DFT results

Q: What does DFT-HSE06 give for the H$_{i}$–C$_{N}$ center in aluminum nitride (charge +1, spin 1/2, about Cs symmetry, nucleus: Al with 3 N at 1.87 to 1.88 Å and 1 C at 2.00 Å, 2.0 Å from the atom with the most spin) (remark: the isotropic part lacks core polarization)?
A: The isotropic ²⁷Al hyperfine coupling a is -20.7 MHz and the axial ²⁷Al hyperfine coupling b (A∥ = a + 2b) is -0.22 MHz.

Q: What does PBEsol on HSE06 geometries give for the H$_{i}$–C$_{O}$ center in corundum (alumina) (charge 0, spin 1/2, about C1 symmetry, nucleus: Al with 5 O at 1.84 to 2.03 Å, 1 C at 1.97 Å and 1 H at 2.11 Å, 1.97 Å from the atom with the most spin) (remark: the isotropic part lacks core polarization)?
A: The isotropic ²⁷Al hyperfine coupling a is 40.5 MHz and the axial ²⁷Al hyperfine coupling b (A∥ = a + 2b) is 6.62 MHz.

Q: What does DD-PBE0 on HSE06 geometries give for the V$_{C}$–Al$_{Si}$ center in 4H-silicon carbide (4H polytype, charge -2, spin 1/2, on the hexagonal site of Si and the quasi-cubic site of C, about Cs symmetry, nucleus: Al with 3 C at 2.05 to 2.11 Å and 1 Si at 2.64 Å, part of the defect, 2.74 Å from the atom with the most spin) (remark: the isotropic part lacks core polarization)?
A: The isotropic ²⁷Al hyperfine coupling a is -16.8 MHz and the axial ²⁷Al hyperfine coupling b (A∥ = a + 2b) is 4.45 MHz.

Task: estimate the DFT-HSE06 result for the H$_{i}$–Al$_{Hf}$ center in monoclinic hafnium oxide (charge -1, spin 1/2, about C1 symmetry, nucleus: Al with 6 O at 1.87 to 2.13 Å, part of the defect, 4.24 Å from the atom with the most spin) (remark: this charge is never the stable one; the isotropic part lacks core polarization).
Answer: isotropic ²⁷Al hyperfine coupling a 0.54 MHz and axial ²⁷Al hyperfine coupling b (A∥ = a + 2b) 0.11 MHz